* Sn3S2Se2Te2 (space group P3m1), in the Pt3S2Se2Te2 lattice: r2SCAN+D3(BJ) density of states within about 0.2 eV of the Fermi energy 0.211 states/eV per atom